Calculated properties

Within r²SCAN, ordered Hf0.25Zr0.75O2 in I-42m, #121 (remark: signs depend on the cell's orientation) is found to have a second-harmonic coefficient (d14) of -0.53 pm/V.